Computed values

Compound; Case; Functional; Remark; Log10 of the uptake rate on WC(0001) over that on SiO2 (250 °C); Log10 of the uptake rate on WC(0001) over that on SiO2 (400 °C); Log10 of the uptake rate on WC(0001) over that on SiO2 (550 °C)
bare WC(0001), ending in W versus amorphous SiO2 with 4.1 OH per nm²; initial uptake of MoOCl4 with no inhibitor, p_precursor = 10 Pa; transition-state theory on rev-vdW-DF2//r2SCAN+rVV10 (no better than guessing on published processes); "this method missed its lab check on sticking probabilities; first steps on ideal surfaces, not a film's selectivity; one patch of a glass that a learned potential made; the slab has a lower form; this approach missed its lab check on selectivity; uptake on WC(0001) may be too high"; 2.3; 2.9; 3.2